{"compound": "Si4O5N2 on Si(001)", "system": "O atom (bonded to 2 Si at 1.61 to 1.64 Å with an angle of 147°; 2.4 Å from the defect's centre; 0.6 Å into the amorphous Si4O5N2 from the interface) at a regular Si-Si bond with added F (charge 0; spin moment 1 μB; 0.9 Å into the Si from the interface) in a stack", "method": "HSE06", "remark": "one small model of the interface; a bond of the stack has broken", "oxygen partial atomic charge (IAO scheme, ground state) [e]": -0.90}
{"compound": "Si0.5Ge0.5(100)-(2×1), with one H on each dimer atom, then modified (added HF: 3.3 per nm²)", "system": "recoil ejection of GeHSiF3 from the surface, kick along the outward normal to the group GeHSiF3 as a whole, which has 2 Ge-Ge bonds to the surface and whose Ge lies 3.13 Å below the highest atom, 1.22 nm² cell at 0 K", "method": "r²SCAN molecular dynamics", "remark": "not checked against measurements", "estimated outward kinetic energy of the ejected GeHSiF3 after a recoil of 6.279 eV [eV]": 0.15}
{"compound": "hafnium orthosilicate (HfSiO4)", "space_group": "I41/amd", "system": "W at the Si position", "method": "r2SCAN", "nearest-neighbour W–O distance, charge state -1 [Å]": 1.92, "W displacement from the ideal lattice site, charge state -1 [Å]": 0.00, "nearest-neighbour W–O distance, charge state -3 [Å]": 1.84, "W displacement from the ideal lattice site, charge state -3 [Å]": 0.38, "nearest-neighbour W–O distance, charge state -4 [Å]": 1.88, "W displacement from the ideal lattice site, charge state -4 [Å]": 0.46}
{"compound": "otherwise H-terminated InN(0001)", "system": "reaction GaCl3(g) + NH2* → NH(GaCl2)* + HCl(g) (exchange with a surface group; the two bonds swap partners) at a surface In atom, H on three top atoms in four, a neighbouring In bears H, 1.30 nm² cell", "method": "HSE06-D3(BJ)//r²SCAN+rVV10", "remark": "not checked against measurements; other bonds change too; the saddle may be that of another motion; the surface rearranged as it relaxed", "forward barrier from an intermediate state [eV]": 2.73, "ETS − E(separated reactants) [eV]": -0.61, "reverse activation energy from an intermediate [eV]": 1.39, "overall kinetic barrier for reaction and desorption (largest cumulative climb between any state and a later one) [eV]": 2.97}
{"compound": "amorphous-phase ZrSiO4", "system": "one Kr atom", "method": "transition-state theory on rev-vdW-DF2 on r²SCAN+rVV10 geometries", "remark": "not checked against measurements; a learned potential made the glass; uncertain by an order of magnitude or more; a real film may be far more permeable; in some cells what the saddle joins is unconfirmed", "median log10 gas permeability over 5 cells (mol·m⁻¹·s⁻¹·Pa⁻¹, dilute limit, 25 °C)": -70.1, "median log10 gas permeability over 5 cells (mol·m⁻¹·s⁻¹·Pa⁻¹, dilute limit, 200 °C)": -49.5, "median log10 gas permeability over 5 cells (mol·m⁻¹·s⁻¹·Pa⁻¹, dilute limit, 400 °C)": -39.1, "median log10 gas permeability over 5 cells (mol·m⁻¹·s⁻¹·Pa⁻¹, dilute limit, 900 °C)": -28.6}
{"compound": "molybdenum substituting for copper at the Σ5 (310)[001] symmetric tilt grain boundary in θ-CuAl2", "system": "one solute atom per 0.91 nm²", "method": "r2SCAN", "remark": "not checked against measurements; a lower, rearranged form isn't counted; may depend strongly on the coverage", "free-surface minus interface segregation energy per solute atom (Rice-Wang, negative = embrittling), with the most stable site on either fracture surface [eV]": -0.21, "change in the Griffith work of interfacial separation due to the solute (most stable site on either fracture surface) [J/m^2]": -0.04, "FS segregation energy of the solute from a substitutional site in bulk CuAl2, minimum-energy site on either fracture surface (negative = bound) [eV]": -0.35}
{"compound": "the aqueous oxidation of the Si-Si bond of SiH3-SiH3 (a cluster model of silicon) by H2O2", "system": "2 further explicit waters, etchant at 1 mol/L, an alternative to the lowest path found, multistep oxidation", "method": "LC-ωPBE-D3(BJ)/SMD//B3LYP-D4", "remark": "this method missed its lab check; a structure keeps a stray imaginary mode", "effective activation Gibbs energy at 25 °C (maximum rise above the lowest preceding minimum, reactants included) [kJ/mol]": 134.3}
{"compound": "V_As defect in the vicinity of the interface between HfO2 and the In-terminated (001) surface of InAs", "system": "1.9 Å into the InAs from interface 1, the upper cation-terminated (001) face of InAs against HfO2, at a site bonded to 4 In", "method": "HSE06", "remark": "one site in one model; not converged with the cell's size; this method missed its lab check", "effective U for charge state +2 [eV]": -0.33, "effective U for charge state +1 [eV]": 0.80}
{"compound": "Ir(C2H4)2Cp adsorbed on Ir(111) precovered with 1.9 (Cp) per nm²", "system": "1.61 nm² cell", "method": "rev-vdW-DF2", "remark": "the layer has a lower arrangement that the search missed", "r_max(Ir–C), adsorbate-internal bonds [Å]": 2.30, "longest C–C bond in the adsorbed species [Å]": 1.44}
{"compound": "bare (0001)-oriented cobalt surface", "system": "C atom (bonded to O and W, and to 2 Co of the surface; one of 3 alike) of intact adsorbed W(CO)6, coverage 1.19 per nm²", "method": "r²SCAN+rVV10", "remark": "at best metastable, as a reacted form is lower", "bonded C–O distance [Å]": 1.20, "bonded C–W distance [Å]": 2.27, "min. C-Co bond length (to surface) [Å]": 1.83, "largest C(adsorbate)–Co(surface) bond distance [Å]": 2.31, "z − z(top heavy atom of the adsorbate-free surface) [Å]": 1.7}
{"compound": "amorphous phase of In-Ga-Zn-O with 3:2:1 cation stoichiometry", "system": "24 Ga atoms, defect-free, quenched sample 6", "method": "LAK on r²SCAN geometries", "remark": "such values missed their lab check; a learned potential made the glass", "all-site mean magnitude of C_Q (eQV_zz/h) for ⁷¹Ga [MHz]": 16.0, "mean absolute ⁷¹Ga quadrupolar coupling constant C_Q over the 18 sites coordinated by 4 O atoms [MHz]": 15.9, "mean absolute ⁷¹Ga quadrupolar coupling constant C_Q over the 5 sites coordinated by 5 O atoms [MHz]": 14.3}
{"compound": "B diffusion along the (10-12)[1-210] symmetric tilt grain boundary in hcp Ru", "method": "RPBE", "remark": "the same calculation in r2SCAN missed its lab check", "excess energy of B on a substitutional site over the most favorable B configuration there [eV]": 0.44, "excess energy of B on an interstitial site over the most favorable B configuration there [eV]": 0.00}
{"compound": "the aqueous cleavage of the Si-O bond of Si(CH3)2(OH)-OSi(OH)3 (a cluster model of a low-k organosilicate) by HF2⁻ with NH4⁺", "system": "3 further explicit waters, etchant at 1 mol/L, its parts already together, associative path", "method": "ωB97M-V/SMD//B3LYP-D4", "remark": "this method missed its lab check", "gas-phase electronic contribution to ΔG‡ at 25 °C [kJ/mol]": -29.2, "contribution of implicit solvation to the free energy of activation at 25 °C [kJ/mol]": 20.4, "ZPE part of the Gibbs barrier (25 °C) [kJ/mol]": 14.0, "finite-temperature enthalpy correction to the Gibbs free energy barrier (without ZPVE) at 25 °C [kJ/mol]": -7.1, "entropy term (-TΔS) of the free energy barrier at 25 °C [kJ/mol]": 70.5}
{"compound": "CH3CHCHC* → CH2CHCHC* + H* on Al/Ru-terminated RuAl(110)", "method": "rev-vdW-DF2", "stretched C-H bond length in the TS geometry (bond breaking) [Å]": 1.41, "magnitude of the imaginary frequency at the transition state in the rigid-slab approximation [1/cm]": 640, "transition-state net Bader charge of the adsorbate [e]": -1.06, "ZPE(TS) − ZPE(reactant state) [eV]": -0.15}
{"compound": "monoclinic gallia", "system": "complex of Li at the Ga position and Ti at the Ga position, charge 0, spin 1/2, on the Ga site with 4 O at a mean 1.84 Å and the Ga site with 6 O at a mean 2.00 Å, about C1 symmetry, nucleus: Ga with 4 O at 1.83 to 1.86 Å, 3.31 Å from the atom with the most spin", "method": "r²SCAN on HSE06 geometries", "remark": "the isotropic part lacks core polarization; in a test radical the isotropic part was over 25% off the all-electron value", "⁶⁹Ga isotropic hyperfine coupling [MHz]": -21.6, "⁶⁹Ga anisotropic hyperfine parameter b (A∥ = a + 2b) [MHz]": 0.63}
{"compound": "IGZO (InGaZnO4)", "space_group": "P2/m", "system": "complex of Li at the Zn position and F at an interstitial site, Ga and Zn ordered in rows, charge -1, spin 1/2, about C1 symmetry", "method": "HSE06", "total net spin on fluorine atoms [electrons]": 0.06, "total net spin on gallium atoms [electrons]": -0.01, "total net spin on indium atoms [electrons]": 0.00, "total net spin on lithium atoms [electrons]": 0.00, "total net spin on oxygen atoms [electrons]": 0.95, "total net spin on zinc atoms [electrons]": 0.01}
{"compound": "β-Si3N4(0001) with 6.0 NH2 and 6.0 NH per nm²", "system": "reaction N-Si(SiCl3)Cl2* + NH2 → N-Si(SiCl3)Cl(NH2)* + Cl (ligand's substitution by a radical; following N-H* + Si2Cl6 → N-Si(SiCl3)Cl2* + HCl; the grafted Si is bonded to one NH of the surface; SiCl3 = trichlorosilyl), 1.50 nm² cell", "method": "RPBE//r²SCAN+rVV10", "remark": "not checked against measurements", "reaction energy with reactants and products at infinite separation [eV]": 0.09}
{"compound": "unsupported (0001) nanosheet of 6 cation layers taken from the wurtzite polymorph of AlN (P6_3mc)", "system": "2×2 cell, with 1 × (OH⁻ added on the positive face and H⁺ added on the negative face) per 33 Å² cell", "method": "r²SCAN on r²SCAN+rVV10 geometries", "remark": "not checked against measurements; unsure, as the film's gap is nearly or fully closed in r2SCAN+rVV10; it may have no barrier to the lower form; sensitive to the arrangement of H; only metastable", "difference in vacuum energy level, positively poled face minus negatively poled face [eV]": -3.53}
{"compound": "ferroelectric o-phase (Pca21) Hf0.5Zr0.5O2 (001) layer between two grounded Mo (110) contacts", "system": "8 cation planes thick, ordered alloy, bcc Mo strained to fit the film, abrupt single-domain model, polarization counted from cubic fluorite, with Zn in place of all the outermost cations and 1 O removed for each outermost cation at its top interface, polarized away from the top interface", "method": "PBEsol on r²SCAN+rVV10 geometries", "remark": "the same calculation in HSE06 missed its lab check", "electron SBH at the interface on the tail side of the polarization vector [eV]": 2.11, "electron injection barrier at the electrode to which the polarization points [eV]": 1.13, "EF − EV at the interface that the polarisation points away from [eV]": 1.95, "Schottky barrier for holes ΦBp (P toward the contact) [eV]": 2.93}
{"compound": "(-111)-oriented monoclinic HfO2 after surface hydroxylation (2.3 × 10¹⁴ terminal and 2.3 × 10¹⁴ bridging OH groups/cm²)", "system": "N atom (bonded to 2 C and Zr; accepting an H bond from O; one of 2 alike) of intact adsorbed ZrCp(NMe2)3, coverage 0.76 per nm²", "method": "r²SCAN ΔSCF on r²SCAN+rVV10 geometries", "remark": "not checked against measurements", "core-electron binding-energy shift, N 1s, relative to N bonded to 2 C and Zr in ZrCp(NMe2)3 gas, averaged over 3 such sites [eV]": 0.32, "initial-state part of the N 1s shift (relative to N bonded to 2 C and Zr in gaseous ZrCp(NMe2)3, a mean over 3 such atoms) [eV]": 1.31, "final-state (screening) part of the N 1s shift (relative to N bonded to 2 C and Zr in gaseous ZrCp(NMe2)3, a mean over 3 such atoms) [eV]": -0.99}
{"compound": "gas-phase dissociative ionization e⁻ + P(NH2)(OtBu)2 → P(OtBu)2 + NH2⁺ + 2 e⁻", "method": "ωB97M-V//ωB97X-D3(BJ)", "remark": "not checked against measurements", "thermochemical onset at 0 K [eV]": 14.75}
{"compound": "hydroxylated (101) face of α-cristobalite SiO2 with 4.9 OH nm⁻² present as single silanols", "system": "band of the Si-O stretch of OH bonded to Si (one mode per cell) at the reacting site after the step O-SiMe3* + MgCp2 → O-Mg(C5H5)* + Si(C5H5)Me3 (earlier: SiMe3(NMe2) binds at O-H and loses NMe2 as HNMe2), 1.6 nm² cell", "method": "PBEsol", "remark": "the product may have lower forms", "mean length of the bonds involved in the stretch [Å]": 1.639}
{"compound": "the aqueous cleavage of the Si-N bond of Si(NHSiH3)2(NH2)-NH2 (a cluster model of silicon nitride) by HO2⁻ (keeping its O-O bond)", "system": "3 further explicit waters, etchant at 1 mol/L, associative path", "method": "B3LYP-D4/C-PCM", "remark": "this method missed its lab check; ωB97M-V's Si-N barriers are far below those from measured etch rates", "G(top) − G(bottom) at 25 °C for the two points that set the ωB97M-V barrier [kJ/mol]": 44.2}
{"compound": "precomplex for the vapor-phase addition of WCl5 to cyclic OSiH2OSiH2OSiH2OSiH2 forming W(OSiH2OSiH2OSiH2OSiH2Cl)Cl4", "system": "doublet; second reactant: a molecular model of a siloxane ring of four Si; surface modeled: silica", "method": "ωB97X-D3(BJ)", "Si–Cl distance (bond formed in the reaction) [Å]": 3.17, "Mayer bond order for the silicon–chlorine bond established in the course of the reaction": 0.08}